According to GGA-PBEsol, the Li-Ni-Ga compound Li2NiGa (space group F-43m) has a bulk modulus of 74 GPa.